Computed values

RhCuAl₄ (No. 97) / PET-OMat-S (machine-learned potential) / C11: 126.0 GPa / C12: 127.9 GPa / C13: 66.19 GPa / C33: 145.6 GPa / C44: 22.84 GPa
Sn₂ZrTiO₆ (No. 38) / DFT (PBE) / D_calc: 5.539 g/cm3 / mean nearest-neighbor separation: 1.978 angstrom / a: 7.891 angstrom / cell length b: 5.849 angstrom / lattice parameter c: 6.138 angstrom / average nearest-neighbor distance at the 5-coordinate Sn site: 2.468 angstrom
Ba₂TiZrO₆ (No. 123), pressure: 4.5 GPa / DFT (PBEsol) / a: 4.071 angstrom / lattice parameter c: 8.073 angstrom / D_calc: 6.327 g/cm3 / mean nearest-neighbor separation: 2.158 angstrom
Sb₂Ga₃AlP₆ (No. 1) / HSE06@PBE / calculated energy gap: 0.45 eV
TaNbO₅ (No. 25), -3% strain along [001], no Poisson relaxation / HSE06@PBE / calculated lowest direct bandgap: 4.344 eV
Ba3HfSn2O9 (P4/mmm), at 3 GPa / PET-OMat-S (machine-learned potential) / mean atomic volume: 14.4 Å3/atom
ScPb₂TaO₆ (No. 123), Pmmm prior to relaxation / DFT (PBE) (remark: doubtful: it includes the strain energy of another functional's geometry) / E − E(P4/mmm): -0.02 meV per atom
AsVSe₄ (No. 187) / DFT (LDA) / spin polarization P close to the Fermi level: -20.20 % / largest local spin magnetic moment μ_spin: 0.770 μ_B